DFT results

[DFT (r2SCAN)] La2PdInO6 [P21/c], In and Pd on each other's sites, charge: 0: antisite pair formation energy (nearby sites) = -0.59 eV
[DFT (r2SCAN)] Y3Pd4 [R-3], Pd/Y site exchange, charge: 0: antisite pair formation energy (nearby sites) = 1.85 eV
[DFT (r2SCAN)] In4GeS4 [Pa-3], Ge and In on each other's sites, charge: 0: antisite pair formation energy (nearby sites) = 0.89 eV
[DFT (r2SCAN)] LaAlSn [I41md], Al/Sn site exchange, charge: 0: antisite pair formation energy (nearby sites) = 0.41 eV
[DFT (r2SCAN)] wurtz-stannite Cu2MgSiSe4, Cu/Mg site exchange, charge: 0: antisite pair formation energy (nearby sites) = 0.27 eV
[DFT (r2SCAN)] Bi2O2Se [I4/mmm], O/Se site exchange, charge: 0: antisite pair formation energy (nearby sites) = 3.45 eV
[DFT (r2SCAN)] Sr2ZnGe2O7 [P-421m], Ge/Zn site exchange, charge: 0: antisite pair formation energy (nearby sites) = 1.50 eV
[DFT (r2SCAN)] ordered W0.75Mo0.25 [Fm-3m], Mo/W site exchange, charge: 0: antisite pair formation energy (nearby sites) = 0.01 eV
[DFT (r2SCAN)] LiCaP3O9 [P-1], Ca/Li site exchange, charge: 0: antisite pair formation energy (nearby sites) = 0.84 eV
[DFT (r2SCAN)] Ni21Ge2B6 [Fm-3m], Ge and Ni on each other's sites, charge: 0: antisite pair formation energy (nearby sites) = 1.20 eV
[DFT (r2SCAN)] TbSnGe [Cmcm], Ge/Sn site exchange, charge: 0: antisite pair formation energy (nearby sites) = 0.34 eV
[DFT (r2SCAN)] Y2Mo3Si4 [P21/c], Mo/Y site exchange, charge: 0: antisite pair formation energy (nearby sites) = 2.90 eV
[DFT (r2SCAN)] RbGe3TaO9 [P-6c2], Ge/Ta site exchange, charge: 0: antisite pair formation energy (nearby sites) = 1.52 eV
[DFT (r2SCAN)] La2BiO2 [I4/mmm], Bi and La on each other's sites, charge: 0: antisite pair formation energy (nearby sites) = 7.67 eV
[DFT (r2SCAN)] La2Ag2O5 [C2/m], Ag/La site exchange, charge: 0: antisite pair formation energy (nearby sites) = 0.88 eV
[DFT (r2SCAN)] Ru2TiGe [Fm-3m], Ge and Ti on each other's sites, charge: 0: antisite pair formation energy (nearby sites) = 1.57 eV
[r²SCAN+U+rVV10] MnCl2·H2O [Pnma], Cl/O site exchange, charge: 0 (remark: ends as another defect, in which an exchanged atom lies far from the site that it was given): antisite pair formation energy (nearby sites) = 1.26 eV
[DFT (r2SCAN)] V2AlC MAX phase [P63/mmc], Al and V on each other's sites, charge: 0: antisite pair formation energy (nearby sites) = 2.26 eV
[DFT (r2SCAN)] Co2MnSi [P4/mmm], Mn/Si site exchange, charge: 0: antisite pair formation energy (nearby sites) = 0.03 eV
[DFT (r2SCAN)] ordered Mg0.25Zn0.75S [Pm], Mg/Zn site exchange, charge: 0: antisite pair formation energy (nearby sites) = -0.07 eV
[DFT (r2SCAN)] Ba3SrIr2O9 [C2/c], Ba/Sr site exchange, charge: 0: antisite pair formation energy (nearby sites) = 1.40 eV
[DFT (r2SCAN)] Ca2MgO3 [P-3m1], Ca/Mg site exchange, charge: 0: antisite pair formation energy (nearby sites) = 0.28 eV
[r²SCAN+rVV10] MoO3-II, Mo/O site exchange, charge: 0 (remark: ends as another defect, in which an exchanged atom lies far from the site that it was given): antisite pair formation energy (nearby sites) = 7.25 eV
[r²SCAN+rVV10] Bi3ScS6 [R-3], Bi and Sc on each other's sites, charge: 0: antisite pair formation energy (nearby sites) = 0.44 eV